Computed values

O interstitial near the SiO$_2$/4H-SiC(1$\bar{1}$00) interface, 0.0 Å into the 4H-SiC from interface 2, bonded to 2 Si at charge +1, bonded to 2 Si at charge -2
functional: HSE
remark: one site in one model; one charge is only metastable; the defect moves or rebonds away from this site; this method missed its lab check
vertical level above valence band of 4H-SiC (charge +1 to 0): 0.46 eV
relaxation energy after the vertical transition (charge +1 to 0): 0.55 eV
mass-weighted displacement ΔQ between the charge states (+1/0): 1.1 amu^½ Å